Task: estimate the r2SCAN+rVV10 result for the band of the antisymmetric deformation of CH3 bonded to two Al (2 modes per cell) at the reacting site after the step O-SiMe3* + Al2Me6 → O-Al2Me5* + SiMe4 (earlier: SiMe3(NMe2) binds at O-H and loses NMe2 as HNMe2) on α-cristobalite SiO₂(101) slab bearing 4.9 single silanols (≡Si-OH) per square nanometer of surface (cell area 1.6 nm²) (remark: such values missed their lab check in r2SCAN+rVV10; the product may have lower forms).
Answer: intensity-weighted band center in the harmonic approximation 1418 cm-1 and harmonic frequency with H replaced by D 1031 cm-1